MoBr₄* on Mo₃Si(110) (Si-terminated) with 5.9 I per nm² pre-adsorbed, simulation cell of 1.35 nm² in the surface plane | rev-vdW-DF2 (remark: this method missed its lab check on clean surfaces; an adsorbed state may be short-lived) | adsorption energy (negative if bound): -0.41 eV
SiMe4 adsorbed on fluorinated rutile SnO2(110), with 4.7 terminal F and 4.7 bridging F per nm², coverage 0.78 per nm², intact | RPBE-D3//r2SCAN+rVV10 (remark: not checked against measurements; the gap nearly closes, so it's sensitive to the cell and method; depends on the slab's thickness; at best metastable, as a reacted form is lower in r2SCAN+rVV10) | adsorption energy (negative if bound): -0.49 eV
GaEt3 adsorbed on hydroxylated monoclinic HfO2(001), with 7.6 bridging OH per nm², 0.95 intact molecules per nm² | rev-vdW-DF2//r2SCAN+rVV10 (remark: not checked against measurements) | adsorption energy (negative if bound): -1.06 eV
NH3 adsorbed on Ru(10-15) precovered with 1.8 (Cp) per nm², 1.69 nm² cell | optB88-vdW//rev-vdW-DF2 (remark: the same calculation in rev-vdW-DF2 missed its lab check on clean surfaces) | adsorption energy (negative if bound): -1.06 eV
atomic Cl adsorbed on Si-terminated IrSi(011) (axes b < a < c) precovered with 5.1 OH per nm², 1.57 nm² cell | r2SCAN+rVV10//rev-vdW-DF2 (remark: the same calculation in rev-vdW-DF2 missed its lab check on clean surfaces) | adsorption energy (negative if bound): -2.89 eV | change in adsorption energy from the clean surface (positive if weaker): 0.91 eV
Ni(iPr-amd)2 adsorbed on Al/Ni-terminated NiAl(110) precovered with 4.9 C2H5 per nm², 1.64 nm² cell, iPr-amd: N,N'-diisopropylacetamidinate | r2SCAN+rVV10//rev-vdW-DF2 (remark: the same calculation in rev-vdW-DF2 missed its lab check on clean surfaces) | adsorption energy (negative if bound): -1.00 eV
MoF6 adsorbed on bare TiN(111), ending in Ti, coverage 1.08 per nm², intact | rev-vdW-DF2 (remark: the same calculation in r2SCAN+rVV10 missed its lab check; at best metastable, as a reacted form is lower in r2SCAN+rVV10) | adsorption energy (negative if bound): -3.97 eV
CH₄ on η2-CuAl(001), Al/Cu termination, axes chosen so that b < c < a | r2SCAN+rVV10//rev-vdW-DF2 (remark: the same calculation in rev-vdW-DF2 missed its lab check) | adsorption energy (negative if bound): -0.14 eV